Simulation summary

spinel zinc indate (Fd-3m, No. 227) / r2SCAN / static relative permittivity: 11
lanthanum zirconate pyrochlore / HSE06 / theoretical Eg (direct): 5.65 eV / theoretical electronic band gap Eg with SOC included: 5.62 eV / crystallographic density Dx: 6.06 g/cc / ΔE vs. competing phases: -54 meV per atom [expt.: density = 6.0941 g/cm³ (pyrochlore, ceramic, theoretical density from XRD cell, X-ray lattice parameter)]